At the HSE06 (unrelaxed, k points: 2) level, the boron dopant replacing germanium at site 2 of atomic plane 3 (coordinated by 4 Ge) at the interface between germanium and amorphous Ti$_{0.50}$Ge$_{0.50}$, sample 1 shows a segregation energy from the bulk of -0.13 eV and a shift of the electron barrier of 0.490 eV.